DFT results

Task: estimate the HSE06 hybrid DFT result for cubic O4Tl2Zn (space group Fd-3m).
Answer: energy of formation -0.8 eV per atom

Task: estimate the r2SCAN+U result for monoclinic Ni9O12Rh2 (space group C2/m).
Answer: energy of formation -1.1 eV per atom

Q: What does r2SCAN+U+rVV10 give for triclinic Br48Cu7MoNaTl23 (space group P-1)?
A: The energy of formation is -0.8 eV per atom.

Q: What does r2SCAN+rVV10 give for rhombohedral BiPb2RbSe4 (space group R3m)?
A: The energy of formation is -0.8 eV per atom.